Simulation summary

r2SCAN+rVV10 with HSE06 band edges gives a germanium vacancy (V_Ge) in cubic K4GeSe4 in No. 218 (site 6c at 0.25 0.5 0) (remark: further charges may be stable) an unpaired-spin count for q = +2 of 0.00, an unpaired-spin count for q = +1 of 1, an unpaired-spin count for q = 0 of 0.00 and an unpaired-spin count for q = -2 of 0.00.